Computed values

[EAM (force field)] Pd3Pt3CoAl2 (space group Cm) (remark: doubtful: it relaxed to a cell whose proportions differ from the given one's by over 8%): bulk modulus B_0 = 215 GPa
[DFT (PBEsol)] CoCuSn4 (space group R-3m): bulk modulus B_0 = 89 GPa
[PET-OMat-S (machine-learned potential)] Cu5CoPt2Ni6 (space group Cm): bulk modulus B_0 = 179 GPa
[PET-OMat-S (machine-learned potential)] La2FeCoCGe2 (space group Cm): bulk modulus B_0 = 84 GPa
[PET-OMat-S (machine-learned potential)] Fe5Ag3PtNi (space group Pmm2): bulk modulus B_0 = 117 GPa
[DFT (PBEsol)] CsCuBi2S4 (space group Cmcm): bulk modulus B_0 = 48 GPa
[PET-OMat-S (machine-learned potential)] YGa4 (space group Imma): bulk modulus B_0 = 66 GPa
[MACE-MPA-0 (machine-learned potential)] Zr2V3W (space group R-3m): bulk modulus B_0 = 133 GPa